Calculated properties

compound & space group & system & theory & remark & result \\
\hline
GeO$_8$Zr$_3$ & I$\bar{4}$2m & ε_[100] = -1%, uniaxial & rigid-ion Morse (force field) & - & E(ε) − E(0) -24.44 meV per atom; uniaxial stress σ (positive in tension) 5.983 GPa \\
Sc2Te2ClI & P3m1 & - & GLLB-SC & - & calculated band gap 1.76 eV \\
NbPtS4 & C2/m & at 3 GPa & HSE06 & - & calculated direct band gap 1.347 eV \\
cobalt monoboride & Pnma & ε_[100] = -3.6%, uniaxial & r2SCAN & doubtful & density of electronic states g(E) within roughly 0.2 eV on either side of the Fermi level 0.104 states/eV per atom \\